[binary-encounter-Bethe (BEB) theory on Hartree-Fock orbitals with an ωB97M-V threshold] gaseous HfF4(SMe2), name: (dimethyl sulfide)tetrafluorohafnium (remark: not checked against measurements; Hartree-Fock's electronic state may differ from DFT's): Maxwellian-averaged ionization rate coefficient at an electron temperature of 2 eV = 1.4e-16 m³/s, Maxwellian-averaged ionization rate coefficient at an electron temperature of 3 eV = 1.4e-15 m³/s, Maxwellian-averaged ionization rate coefficient at an electron temperature of 5 eV = 1.1e-14 m³/s, Maxwellian-averaged ionization rate coefficient at an electron temperature of 10 eV = 7.5e-14 m³/s
[r2SCAN+rVV10] B1-MgO/B1-BeO (001) superlattice, 7 + 1 cation layers per period, relaxed at zero stress, P21 (remark: not checked against measurements; functionals give different space groups): avg. bond distance for Mg = 2.090 Å, minimum first-shell bond length R_min of Mg = 1.990 Å, ECoN(Mg) = 6, greatest distance of any Mg atom from its ideal site = 0.14 Å, avg. bond distance for Be = 1.592 Å, minimum first-shell bond length R_min of Be = 1.556 Å
[DFT-PBEsol] Ruddlesden-Popper phase Sr5Ti4O13, (001) film clamped to the lattice of SrVO3, space group Ccce, the ideal Ruddlesden-Popper cell's axes a ≤ b (remark: the same calculation in r2SCAN+rVV10 missed its lab check; r2SCAN+rVV10 missed a lab check of how strain shifts anatase's soft mode): soft-mode frequency (E ∥ a) = 124 1/cm, soft-mode frequency (E ∥ b) = 124 1/cm, soft-mode frequency (E ∥ c) = 175 1/cm, fractional soft-mode contribution to ε_ion along a = 0.28, soft-mode dielectric strength normalised to the sum over all polar phonons (E ∥ b) = 0.28, soft-mode fraction of the ionic dielectric tensor component ε_ion,cc = 0.73
[r2SCAN on r2SCAN+rVV10 geometries] clean W(110) surface, intact adsorbed Hf(NMe2)4, adsorbate coverage of 0.88 per nm² (remark: at best metastable, as a reacted form is lower): adsorbate-modified work function = 3.20 eV
[HSE06 on r2SCAN geometries] a-InGaO (In:Ga = 1:5), In atom (bonded to 6 O; 3.97 Å from the defect) at an O vacancy (charge 0; the missing O was bonded to 3 Ga; nearest metals Ga at 1.4 Å, Ga at 1.5 Å, Ga at 2.3 Å, Ga at 2.7 Å and Ga at 3.4 Å) (remark: such values missed their lab check, which had only other elements; a learned potential made the glass; includes a lasting rearrangement of the glass): C_Q(¹¹⁵In) = -163 MHz
[DFT-PBEsol] P21/c phase of ZrO2, polar-phase (111) in-plane lattice, ε_∥ = -1%, this phase in its lowest-energy epitaxial orientation (remark: not checked against measurements; the monoclinic phase is strongly distorted): calculated energy band gap = 4.17 eV
[r2SCAN+rVV10] Ge(100)-(2×1), with one H on each dimer atom, band of the Ge-H stretch of GeH bonded to three Ge (3 modes per cell) at the reacting site before the step Ge-H* + MoO2Cl2 → Ge-MoO2Cl* + HCl, 1.3 nm² cell (remark: not checked against measurements; this method's intensities are noisy on Si and Ge, and weak ones by twofold or more): infrared intensity I_⊥ (per cell, field perpendicular to the surface plane) = 88 km/mol
[PBEsol + transition-state theory with r2SCAN vibrations] Al3Ir [P63/mmc, no. 194], V_AlV_Ir (remark: the same calculation in r2SCAN missed its lab check on diffusion in compounds; a lower path may exist; may not be converged with the cell's size; the crystal distorts easily, so it may depend on the cell): log10 D_d ∥ c (defect diffusivity in cm²/s, T = 300 °C) = -27.3